barium metasilicate (BaSiO₃) (space group C2/c, No. 15); r2SCAN meta-GGA; highest mode slope: 7.3 cm-1/GPa; highest mode Gruneisen parameter: 0.44; least Gruneisen parameter of modes from 50 cm-1: -0.05; bulk modulus: 67 GPa